DFT results

crystal	symmetry	case	theory	remark	result
SrPb3	Pm-3m	-	HSE06	doubtful	density of states within about 0.2 eV of the Fermi energy 0.304 states/eV per atom; mean Fermi velocity ⟨v_F⟩ 4.929 10⁵ m/s
Pb3BeTe3S	R3m	using the BeHg3Te3S cell parameters	HSE06	-	density of states within about 0.2 eV of the Fermi energy 0.198 states/eV per atom
SnZrSc6O2	Cm	-	LDA	-	density of states within about 0.2 eV of the Fermi energy 1.057 states/eV per atom
PdPtCo2	P4/mmm	-	AM05	-	density of states within about 0.2 eV of the Fermi energy 1.209 states/eV per atom; spin polarization near the Fermi level -71.94 %; largest on-site spin moment 1.887 μB
CoLaGe3	I4mm	-	r2SCAN-L	-	density of states within about 0.2 eV of the Fermi energy 0.377 states/eV per atom
zinc-blende cobalt mononitride	-	(110) in-plane biaxial strain of +1%	BLYP	-	density of states within about 0.2 eV of the Fermi energy 0.790 states/eV per atom; mean Fermi velocity ⟨v_F⟩ 4.633 10⁵ m/s; elastic strain energy 1.585 meV per atom; average in-plane normal stress (+ tensile, − compressive) 2.626 GPa
Ga5SeS4	Immm	-	r2SCAN+SOC	-	density of states within about 0.2 eV of the Fermi energy 0.393 states/eV per atom
PdCuAsO	P4/nmm	-	WC	-	density of states within about 0.2 eV of the Fermi energy 0.535 states/eV per atom
Al5N3P2	I4/mmm	using the Al5N3As2 cell parameters	r²SCAN	-	density of states within about 0.2 eV of the Fermi energy 0.220 states/eV per atom
Co7Ru	I4/mmm	-	GGA-PBEsol	doubtful: it relaxed to a cell whose proportions differ from the given one's by over 8%	density of states within about 0.2 eV of the Fermi energy 1.365 states/eV per atom; spin polarization near the Fermi level -51.98 %; largest on-site spin moment 1.767 μB
LaAuCuGa2	P4/nmm	+1% biaxial strain in the (001) plane	OFR2	-	density of states within about 0.2 eV of the Fermi energy 0.572 states/eV per atom
platinum (Pt)	R-3m	(0001) in-plane biaxial strain of -1%	HSE06	-	density of states within about 0.2 eV of the Fermi energy 1.040 states/eV per atom; mean Fermi velocity ⟨v_F⟩ 6.168 10⁵ m/s; elastic strain energy 4.610 meV per atom; average in-plane normal stress (+ tensile, − compressive) -5.260 GPa
IrSr2	Fm-3m	-	HSE12s+SOC	-	density of states within about 0.2 eV of the Fermi energy 0.864 states/eV per atom; mean Fermi velocity ⟨v_F⟩ 3.738 10⁵ m/s
In3Ti2Hf3	Immm	sheared by +2.4% between the [001] and [100] axes	GGA-PBEsol	-	density of states within about 0.2 eV of the Fermi energy 0.811 states/eV per atom; elastic strain energy 2.708 meV per atom; τ 1.819 GPa
face-centered cubic metallic rhodium	-	(110) in-plane biaxial strain of +1%	r²SCAN	-	density of states within about 0.2 eV of the Fermi energy 1.299 states/eV per atom; mean Fermi velocity ⟨v_F⟩ 6.150 10⁵ m/s; elastic strain energy 5.098 meV per atom; average in-plane normal stress (+ tensile, − compressive) 5.707 GPa
RuW	Pm-3m	using the TiRu cell parameters	r²SCAN	-	density of states within about 0.2 eV of the Fermi energy 1.082 states/eV per atom; mean Fermi velocity ⟨v_F⟩ 5.122 10⁵ m/s; spin polarization near the Fermi level 28.78 %; elastic constant C11 236.6 GPa; elastic constant C12 417.8 GPa; elastic constant C44 131.7 GPa